Calculated properties

With r2SCAN with semicore states, we obtain for an O atom (bonded to 1 In, 1 Ga and 1 Zn at 1.87 to 2.03 Å) in reduced-density amorphous InGaZnO4 (ρ = 5.53 g cm⁻³) (defect-free, quenched sample 1) (remark: such values missed their lab check; a learned potential made the glass) a ¹⁷O quadrupolar coupling constant C_Q of 4.01 MHz.